DFT results

PBEsol predicts that Nb2ZrRe (space group P2/m) has a mean distance d_avg of the 8 nearest atoms from the Zr site of 2.853 angstrom.

SevenNet-0+D3(BJ) (machine-learned potential) predicts that an ultrathin sheet of ZrS2 (both in-plane lattice constants changed by -1%) (remark: without LO-TO splitting) has a maximum zone-center phonon frequency (no LO-TO splitting) of 322 cm-1.